Calculated properties

MnCoSeTe [P3m1], +1% uniaxial strain along [0001]
functional: PET-OMat-S (machine-learned potential)
energy relative to the unstrained cell: 0.327 meV/atom
uniaxial stress, positive in tension: 0.567 GPa

TiWO₄ [I-4m2, #119], +3.6% [100]/[001] shear strain
functional: PET-OMAD-S (machine-learned potential)
energy relative to the unstrained cell: 1.632 meV/atom
shear stress: 1.502 GPa

PbCsBr₂I [P4/mmm, #123], uniaxially strained by +0.8% along [110]
functional: PET-MAD-S 1.6 (machine-learned potential)
energy relative to the unstrained cell: 0.157 meV/atom
uniaxial stress, positive in tension: 0.146 GPa

CrMo₂W₃N₆ [C2/m, #12], under biaxial strain of +1.2% in the (001) plane
functional: MACE-MPA-0 (machine-learned potential)
energy relative to the unstrained cell: 5.623 meV/atom
mean in-plane stress, positive in tension: 7.551 GPa

SnSiO4 [P21], +3.6% shear strain between [100] and [010]
functional: rigid-ion Morse (force field)
remark: doubtful: it relaxed to a cell whose proportions differ from the given one's by over 8%
energy relative to the unstrained cell: 1.708 meV/atom
shear stress: 1.041 GPa

Zr₂TiS₆, 2D slab, uniaxially strained in-plane by -2.4%, normal to a shortest lattice vector
functional: PET-OMAD-S (machine-learned potential)
energy relative to the unstrained cell: 4.766 meV/atom
uniaxial stress, positive in tension: -1.767 N/m

Al2AsSb [R3m], +0.5% biaxial strain in the (0001) plane
functional: PET-OMat-S+D3(BJ) (machine-learned potential)
energy relative to the unstrained cell: 0.520 meV/atom
mean in-plane stress, positive in tension: 0.638 GPa

PdNiGe2 [Pmn21], -0.75% biaxial strain in the (001) plane
functional: PET-OMat-S (machine-learned potential)
energy relative to the unstrained cell: 0.858 meV/atom
mean in-plane stress, positive in tension: -1.214 GPa

SnSi₂Ge₃ [Cc, #9], (001)-plane biaxial strain: +1.5%, cell clamped out of plane
functional: GFN1-xTB (tight binding)
energy relative to the unstrained cell: 5.870 meV/atom
mean in-plane stress, positive in tension: 2.466 GPa

Cu₂Ni₃Co₃ [Pmm2, #25], under biaxial strain of +2% in the (100) plane
functional: DFT-PBEsol
remark: doubtful
energy relative to the unstrained cell: 10.32 meV/atom

MoSi₃C₄ [P3m1, #156], +1.5% [11-20]/[1-100] shear strain
functional: MACE-MPA-0 (machine-learned potential)
energy relative to the unstrained cell: 0.948 meV/atom
shear stress: 1.829 GPa

Cu5Zn8 [I-43m], -1% biaxial strain in the (001) plane
functional: PET-OMat-S (machine-learned potential)
energy relative to the unstrained cell: 1.481 meV/atom
mean in-plane stress, positive in tension: -1.759 GPa

GaAlSc₄N₆ [P4/nmm, #129], under biaxial strain of +0.75% in the (100) plane
functional: PET-OMAD-S (machine-learned potential)
energy relative to the unstrained cell: 1.707 meV/atom
mean in-plane stress, positive in tension: 3.508 GPa

ordered Hf₀.₂Zr₀.₈N [I4/m, #87], uniaxially strained by -0.5% along [001]
functional: PET-MAD-S 1.6 (machine-learned potential)
energy relative to the unstrained cell: 0.462 meV/atom
uniaxial stress, positive in tension: -2.432 GPa

spinel Rh₂MnO₄, +6.75% [001]/[110] shear strain
functional: MACE-MPA-0 (machine-learned potential)
energy relative to the unstrained cell: 8.359 meV/atom
shear stress: 3.313 GPa

h-BN-type magnesia, uniaxially strained by +0.75% along [0001]
functional: MACE-MPA-0 (machine-learned potential)
energy relative to the unstrained cell: 0.403 meV/atom
uniaxial stress, positive in tension: 1.506 GPa